Computed values

Compound; Case; Theory; Remark; Result
amorphous In-Ga mixed oxide with a molar In-to-Ga ratio of 1:5; "Ga atom (with a share of the trapped electrons; neighbours O at 1.90, 1.90 and 1.94 Å; nearest metal Ga at 2.66 Å; 1.47 Å from the defect) at an O vacancy (charge 0; the missing O was bonded to 1 In and 2 Ga; nearest metals Ga at 1.5 Å, Ga at 1.7 Å, In at 2.2 Å, Ga at 3.5 Å and Ga at 3.6 Å)"; LAK on r2SCAN geometries; "such values missed their lab check; a learned potential made the glass"; "nuclear quadrupole coupling constant C_Q of ⁷¹Ga -21.0 MHz; electric field gradient asymmetry parameter 0.56"
amorphous In-Ga mixed oxide with a molar In-to-Ga ratio of 1:2; "Ga atom (bonded to 5 O; 3.60 Å from the defect) at interstitial H (charge -1; as a hydroxyl; nearest metals Ga at 2.4 Å, In at 2.7 Å, Ga at 2.8 Å, Ga at 3.1 Å and Ga at 3.2 Å)"; r2SCAN meta-GGA; "such values missed their lab check; a learned potential made the glass; metals trap two of the electrons, and in HSE06 such forms are almost never as stable as charge +1; includes a lasting rearrangement of the glass"; "nuclear quadrupole coupling constant C_Q of ⁷¹Ga 6.6 MHz; electric field gradient asymmetry parameter 0.72"
amorphous oxide with a metal composition of In:Ga:Zn = 2:3:1; "Ga atom (bonded to 4 O; 3.64 Å from the defect) at interstitial H (charge +1; as a hydroxyl; nearest metals Ga at 2.5 Å, Ga at 2.6 Å, Ga at 2.6 Å, Zn at 2.7 Å and In at 2.8 Å)"; LAK on r2SCAN geometries; "such values missed their lab check; a learned potential made the glass"; nuclear quadrupole coupling constant C_Q of ⁷¹Ga 15.6 MHz
amorphous Ga-Zn mixed oxide with a molar Ga-to-Zn ratio of 2:1; "Ga atom (neighbours O at 1.81, 1.84 and 1.91 Å; H at 1.54 Å; nearest metal Zn at 3.03 Å; 1.54 Å from the defect) at an O vacancy holding one H (charge +1; as H on metal; the missing O was bonded to 2 Ga and 1 Zn; nearest metals Ga at 2.1 Å, Zn at 2.4 Å, Ga at 2.5 Å, Ga at 2.6 Å and Zn at 3.2 Å)"; LAK on r2SCAN geometries; "such values missed their lab check; a learned potential made the glass"; "nuclear quadrupole coupling constant C_Q of ⁷¹Ga 26.6 MHz; electric field gradient asymmetry parameter 0.45"